an O vacancy with added 2 H near the interface of amorphous HfO2 on amorphous InGaZn4O7, 1.0 Å into the amorphous HfO2 from interface 1
functional: HSE
remark: one site in one model
net spin moment (charge state +2): 0.00 μB

V_O defect in amorphous Ga-Zn oxide, Ga/Zn = 1/5, 150-atom sample no. 1
functional: r2SCAN + transition-state theory
remark: a learned potential made the glass; not checked against measurements
activation energy of the defect's diffusivity (charge +2, 100 to 400 °C): 1.45 eV
log10 of the diffusivity's Arrhenius prefactor in cm²/s (charge +2, 100 to 400 °C): -1.6